DFT results

orthorhombic LiHfZr2 (Pmm2) / PBEsol / a-axis length: 3.016 Å / b: 5.033 Å / length of lattice vector c: 5.503 Å / density ρ: 7.312 g/cm3 / avg. NN distance rNN: 3.016 Å / minimum distance from Hf to its nearest neighbors: 3.016 Å
trigonal In2CrO6 (P-31m), -3% uniaxial strain along [0001] / PBEsol / a-axis length: 5.253 Å / length of lattice vector c: 4.150 Å / density ρ: 6.323 g/cm3 / avg. NN distance rNN: 1.907 Å / minimum distance from O to its nearest neighbors: 1.835 Å / maximum distance from O to its first-shell neighbors: 1.835 Å
RuCo3NiSi10 (Imm2) / r²SCAN / a-axis length: 3.777 Å / b: 5.445 Å / length of lattice vector c: 19.02 Å / density ρ: 5.241 g/cm3 / avg. NN distance rNN: 2.305 Å / minimum distance from Co to its nearest neighbors: 2.288 Å
monoclinic TmSc2CoGe3 (C2/m) / PBE / a-axis length: 10.26 Å / b: 4.066 Å / length of lattice vector c: 13.17 Å / cell angle beta (conventional cell): 109.4 deg